Computed values

MgZrRhAl [F-43m] was studied in r2SCAN, where its specific heat at constant volume at 298 K equals 0.368 J/(g K). SrFeAlO4 [I-4] was studied in r2SCAN+U, where its specific heat at constant volume at 298 K equals 0.555 J/(g K). MgTiN2 [Pnma] was studied in r2SCAN, where its specific heat at constant volume at 298 K equals 0.699 J/(g K). Within r2SCAN, beta-Zr2N2S is found to have a specific heat at constant volume at 298 K of 0.398 J/(g K). Within r2SCAN+rVV10, Sr3In2P4 [Pnnm] is found to have a specific heat at constant volume at 298 K of 0.340 J/(g K). Within r2SCAN, Ba2InO3Cl [P4/nmm] is found to have a specific heat at constant volume at 298 K of 0.329 J/(g K). Within r2SCAN, beryllium sulphide [P6_3mc] is found to have a specific heat at constant volume at 298 K of 0.877 J/(g K). Within r2SCAN, hexagonal Y(OH)3 [P63/m] is found to have a specific heat at constant volume at 298 K of 0.775 J/(g K).